First-principles data

the aqueous cleavage of the Si-N bond of Si(NH2)F2-NHSiH3 (a cluster model of silicon nitride) by water (helped by H3PO4), 3 further explicit waters, etchant at 1 mol/L, associative path / ωB97M-V/SMD//B3LYP-D4 (remark: this method missed its lab check) / G(reactant complex) − G(separated reactants) at 25 °C: 36.0 kJ mol⁻¹ / Gibbs energy of activation Δ‡G for TS1 measured from the isolated reactants (formation of the Si-O bond, 25 °C): 43.1 kJ mol⁻¹ / Gibbs energy change from the separated reactants to the first intermediate (adduct) at 25 °C: -16.9 kJ mol⁻¹ / ΔG‡(TS2) with respect to the separated reactants for Si–O bond formation at 25 °C: 4.7 kJ mol⁻¹ / ΔG of the second intermediate vs. separated reactants (adduct, 25 °C): -16.1 kJ mol⁻¹ / Gibbs free energy of TS3 (2 H transfers) relative to the separated reactants at 25 °C: 1.7 kJ mol⁻¹